Calculated properties

Formula & Symmetry & Functional & Result \\
\hline
Cs2KAuF6 & Fm-3m & DFT-r2SCAN & 2p orbital population per F atom (occupied states) 5.7; normalized first moment of the occupied F 2p projected density of states about the VBM -3.01 eV \\
orthorhombic NiCr$_{2}$B$_{2}$ & Immm & DFT-r2SCAN & valence-band separation E$_{v1}$ − E$_{v2}$ within the VBM spin channel 0.60 eV \\
tetragonal PtRhBa$_{2}$N & P4/mmm & r²SCAN+rVV10 & modulus of rigidity 32.9 GPa; elastic modulus 86.0 GPa; Poisson ratio (ν) 0.31; mass per unit volume 8.17 g cm⁻³; bulk modulus 69.5 GPa; A$_{U}$ 3.4 \\
Hf3Ni8Cu & R3m & DFT-r2SCAN & mean Bader charge on hafnium atoms 1.57 e; mean Bader charge on nickel atoms -0.57 e; mean Bader charge on copper atoms -0.18 e \\
triclinic In$_{2}$Co & P$\bar{1}$ & DFT-r2SCAN & density of electronic states at ε$_{F}$ 0.48 per eV per atom \\
K2NiSnO4 & C2 & r²SCAN+U & conduction-band effective mass 0.42 mₑ \\
trigonal Hf$_{2}$MgSc$_{2}$ & P$\bar{3}$m1 & DFT-r2SCAN & ρλ figure of merit along the worst transport axis 276 ×10⁻¹⁶ Ω m² \\
Ti3Nb2Pt & Cmmm & DFT-r2SCAN & mean Bader charge on titanium atoms 1.05 e; mean Bader charge on niobium atoms -0.55 e; mean Bader charge on platinum atoms -2.03 e \\
Sc3Bi2Se & C2/m & r²SCAN+rVV10 & elastic constant C$_{44}$ 56.9 GPa; elastic constant C$_{55}$ 57.3 GPa; elastic constant C$_{66}$ 42.7 GPa; elastic constant C$_{15}$ -18.2 GPa; elastic constant C$_{25}$ 18.6 GPa; elastic constant C$_{35}$ 0.4 GPa \\
Sr3GeS4 & Pmmm & r²SCAN+rVV10 & Ge-site V$_{zz}$ 0.98 ×10²¹ V/m²; germanium electric field gradient (EFG) asymmetry parameter 0.33; absolute value of the nuclear quadrupole coupling constant of germanium 4.66 MHz; highest-frequency Ge NQR line 0.770 MHz \\
monoclinic MoAs$_{2}$O$_{7}$ & P2$_{1}$/c & r²SCAN+U+rVV10 & elastic constant C$_{46}$ 2.5 GPa \\
tetragonal Sn$_{2}$AgRhBa & I$\bar{4}$m2 & DFT-r2SCAN & Sn-site V$_{zz}$ 12.3 ×10²¹ V/m²; tin electric field gradient (EFG) asymmetry parameter 0.61 \\
monoclinic CoTlRbBr$_{4}$ & P2$_{1}$/m & r²SCAN+U+rVV10 shifted to the HSE06 gap & real part of the refractive index for E ∥ b at 589 nm 1.91; refractive index at 589 nm nearly parallel to a* 1.91; refractive index n for 589 nm light polarised at 9° to the c axis 1.95 \\
Cs3B3Se10 & P-1 & r²SCAN+rVV10 & energy separation between the two highest valence bands 0.08 eV \\
Cr3GaC & Cmcm & DFT-r2SCAN & cell volume per atom 11.8 Å3/atom \\
Ba10Bi3Sb3 & P-62m & r²SCAN+rVV10 & incompressibility 28 GPa \\
cubic FeP$_{3}$ & Im$\bar{3}$ & DFT-r2SCAN & volume-specific absorption cross-section σ$_{abs}$/V of a small sphere in H₂O (400–700 nm) 4.7 μm²/μm³; volume-specific absorption cross-section σ$_{abs}$/V of a small sphere in H₂O (700–1350 nm) 4.5 μm²/μm³ \\
orthorhombic IrSrSb$_{2}$ & Cmcm & r²SCAN+rVV10 & N(E$_{F}$) with SOC 0.40 per eV per atom \\
orthorhombic Nd(HSeO$_{3}$)(SeO$_{3}$)·2H$_{2}$O & P2$_{1}$2$_{1}$2$_{1}$ & r²SCAN+rVV10 & c-axis electron effective mass 3.0 mₑ; b-axis electron effective mass 3.2 mₑ; m$_{e}$*[100] 4.4 mₑ \\
SrCoPuO6 & P-31c & r²SCAN+U & cell volume per atom 13.9 Å3/atom \\
cubic UGdEu$_{2}$O$_{6}$ & Fm$\bar{3}$m & DFT-HSE06 & calculated VBM–CBM gap 3.00 eV \\
hexagonal Al$_{3}$AuSr$_{3}$Si$_{2}$ & P$\bar{6}$2m & DFT-r2SCAN & volume-specific absorption cross-section σ$_{abs}$/V of a small sphere in H₂O (400–700 nm) 13 μm²/μm³; volume-specific absorption cross-section σ$_{abs}$/V of a small sphere in H₂O (700–1350 nm) 3.1 μm²/μm³ \\
cubic VNbF$_{6}$ & Fm$\bar{3}$m & r²SCAN+U & magnetic moment 0.00 μB per atom \\
hexagonal BiPdSr & P6$_{3}$/mmc & r²SCAN+rVV10 & Sr 4d partial density of states at the Fermi level per eV per Sr atom 0.51; Pd 4d partial density of states at the Fermi level per eV per Pd atom 0.74; Bi 6s partial density of states at the Fermi level per eV per Bi atom 0.020; Bi 6p partial density of states at the Fermi level per eV per Bi atom 1.33 \\